Calculations on an O vacancy near the interface of SiO2 on the polar faces of 4H-SiC (3.5 Å into the amorphous SiO2 from interface 1, the Si face, (0001), of 4H-SiC against SiO2, total charge 0, reaction: Si-Si + HF → Si-F + H-Si) with HSE06 (remark: one path at one site in one model; only one step of a longer route, starting from an intermediate; not checked against measurements) yield a forward energy barrier of 0.83 eV, an energy of the transition state relative to the final state of 3.39 eV and an energy change of the reaction (products minus reactants) of -2.56 eV.
With r2SCAN, we obtain for a Si dangling bond (backed by three O) near the interface of SiO2 on Si(001) (model 4) (3.8 Å into the amorphous SiO2 from interface 1, total charge +1, reaction: Si-H + H on an anion → bare Si + H2) (remark: one path at one site in one model; the bonds that change differ from those named; the reactants have a lower arrangement; the same calculation in HSE06 missed its lab check) a forward energy barrier of 0.45 eV and an energy change of the reaction (products minus reactants) of -0.32 eV.
Calculations on an intact Al–O bond near the interface between Al2O3 and 4H-SiC(0001) (1.3 Å into the amorphous Al2O3 from interface 1, the Si face, (0001), of 4H-SiC against Al2O3, total charge 0, reaction: among the atoms of Al-O + HF, a step that breaks O-H and forms O-H) with r2SCAN (remark: one path at one site in one model; a more direct path may be much lower; not checked against measurements) yield a forward energy barrier of 1.10 eV and an energy of the transition state relative to the final state of 0.71 eV.
Calculations on a Ga dangling bond backed by two As atoms and one O atom near the Al2O3 interface with the cation-terminated (001) face of In0.5Ga0.5As (0.5 Å into the In0.5Ga0.5As from interface 1, the upper cation-terminated (001) face of In0.5Ga0.5As against Al2O3, total charge 0, reaction: among the atoms of Ga• + HCl, a step that breaks As-In, In-O, O-Al and Cl-H and forms In-O, In-Cl, Ga-H and Al-O) with r²SCAN+rVV10 (remark: one path at one site in one model; a more direct path may be much lower; an end point may not be fully relaxed; the reactants have a lower arrangement; not checked against measurements) yield a forward energy barrier of 0.13 eV.
With HSE06, we obtain for a Ga dangling bond with two Sb and one O back-bond near the Al2O3/Ga-terminated GaSb(001) interface (0.2 Å into the GaSb from interface 1, the upper cation-terminated (001) face of GaSb against Al2O3, total charge +1, reaction: Ga-H + H on an anion → bare Ga + H2) (remark: one path at one site in one model; the reactants have a lower arrangement; not checked against measurements) a forward energy barrier of 0.36 eV and an energy change of the reaction (products minus reactants) of 0.15 eV.
Calculations on a near-interface Ga dangling bond with three N back-bonds at SiO2 on both polar faces of GaN (0.7 Å into the GaN from interface 1, the Ga face, (0001), of GaN against SiO2, total charge 0, reaction: Ga-H → bare Ga + H on a nearby anion) with HISS (remark: one path at one site in one model; more than one step, with one saddle converged; not checked against measurements) yield a forward energy barrier of 2.71 eV and an energy of the transition state relative to the final state of 0.66 eV.
Calculations on an unbroken Al-O bond near the interface between amorphous Al2O3 and SnO(001) (1.5 Å into the amorphous Al2O3 from interface 1, total charge 0, reaction: Al-O + H2 → Al-H + H-O) with HISS (remark: one path at one site in one model; not checked against measurements) yield a forward energy barrier of 0.47 eV, an energy of the transition state relative to the final state of 0.69 eV and an energy change of the reaction (products minus reactants) of -0.22 eV.
With HISS, we obtain for a dangling bond on Si back-bonded to one Ge, one O and one Si near the interface between SiO2 and Si0.5Ge0.5(001) strained to the Si lattice (0.7 Å into the Si0.5Ge0.5 from interface 2, total charge 0, reaction: Si-H → bare Si + H on a nearby anion) (remark: one path at one site in one model; the same calculation in HSE06 missed its lab check) a forward energy barrier of 3.48 eV, an energy of the transition state relative to the final state of 0.72 eV and an energy change of the reaction (products minus reactants) of 2.76 eV.